With DFT-PBEsol, we obtain for tetragonal Ag4CuIn (P4/mmm) an elastic tensor component C33 of 115.2 GPa, an elastic tensor component C44 of 39.79 GPa, a νH of 0.404, a longitudinal acoustic velocity (polycrystalline average) of 3.663 km s⁻¹, an aggregate shear-wave velocity VS of 1.470 km s⁻¹ and a ΘD (elastic) of 194.1 K. With PBEsol+D3, we obtain for Li4SnPbI8 (P-1) (remark: doubtful: it includes the strain energy of another functional's geometry) a heat of formation of -1.4 eV per atom. Calculations on the As_Se defect in trigonal ordered WSe0.5Te1.5 (P-3m1) (on 1 of 8 sublattice sites) with rVV10 (remark: doubtful) yield an energy of substitution of 1.2 eV. Calculations on orthorhombic Ca2Ir2Ni (Immm) with DFT-PBEsol yield an average DOS within approximately ±0.2 eV of the Fermi level of 0.566 states/eV per atom. With hybrid DFT (HSE06), we obtain for the (100) surface of ScCuOS (P4/nmm) (12.6 Å film) a valence band maximum below the vacuum level of 4.9 eV. With DFT (r2SCAN), we obtain for monoclinic Au5Sn2Sb2 (C2/m) an average DOS within approximately ±0.2 eV of the Fermi level of 0.365 states/eV per atom, a shear modulus (VRH average) of 12.24 GPa, a VRH-averaged elastic modulus E of 34.86 GPa, a νH of 0.423, a longitudinal acoustic velocity (polycrystalline average) of 2.865 km s⁻¹ and an aggregate shear-wave velocity VS of 1.044 km s⁻¹. With DFT (r2SCAN), we obtain for tetragonal Fr2RbNbTe4(1 0 0) surface (I-42m) (13.8 Å thin film) (remark: doubtful: the cells may differ in a second way, such as a distortion that only some of them made, so their differences needn't come from the stated change) a calculated Eg^dir of 1.392 eV. Calculations on the v_Cu^{0} defect (4-fold site) in tetragonal CsCuBr3 (I4/mmm) (supercell size: 30 atoms, reference: pure elements) with DFT-PBEsol yield a formation energy E_f of 1.4 eV. Calculations on the Al_Hg defect (site 3 of 3) in trigonal MgCd4Hg3S8 (P3m1) (on 1 of 9 sublattice sites) with DFT-PBEsol (remark: doubtful) yield a total magnetic moment per cell of 0.295 μ_B and a maximum site-projected spin moment of 0.021 μ_B. Calculations on the (101) surface of U2N2Te (I4/mmm) (7.3 Å film) with DFT (r2SCAN) yield a work function φ of 2.4 eV. Calculations on the Zr_V defect in Cu3Au-type VIr3 (12.5% Zr-doped) with HSEsol yield an average DOS within approximately ±0.4 eV of the Fermi level of 0.331 states/eV per atom. With MACE-MPA-0 (machine-learned potential), we obtain for orthorhombic ScZr2Fe (Pnma) an atomic volume of 20 Å^3/atom. Calculations on trigonal SrMgAu2Ge2(11-20) surface (P-3m1) (6.6 Å thin film) with r2SCAN+SOC yield a surface energy γ of 0.9 J m⁻². With PET-MAD-S 1.6 (machine-learned potential), we obtain for the v_N^{0} defect (next to 6 Ti) in trigonal HfTiInN (P-3m1) (supercell size: 32 atoms, reference: pure elements) a formation energy E_f of 4.9 eV. Calculations on BaSr3O4 (Cmmm) with hybrid DFT (HSE06) yield a calculated widest gap in the density of states around EF of 4.164 eV and a calculated E_LUMO − E_HOMO of 4.164 eV. Calculations on trigonal NdAlGe2 (P-3m1) with MACE-MPA-0 (machine-learned potential) yield a bulk modulus K of 69 GPa.